We ran r2SCAN on dysprosium platinum boride (DyPt3B) in P4mm, tetragonal and found that its percent expansion of the a axis for 1% volume expansion is 0.32 and its axial strain ε_c (%) at a volume strain of 1% is 0.37.
We ran r2SCAN on Lu2Ge2O7 in C2/m and found that its percent expansion of the a axis for 1% volume expansion is 0.20, its relative change in lattice constant b (%) for a volume expansion of 1% is 0.51 and its axial strain ε_c (%) at a volume strain of 1% is 0.34.
When Zr6FeGa2 in P-62m is calculated with r2SCAN, the percent expansion of the a axis for 1% volume expansion is 0.30 and the axial strain ε_c (%) at a volume strain of 1% is 0.40.
We ran r2SCAN on yttrium cobalt boride (YCo4B) in P6/mmm, hexagonal and found that its percent expansion of the a axis for 1% volume expansion is 0.37 and its axial strain ε_c (%) at a volume strain of 1% is 0.26.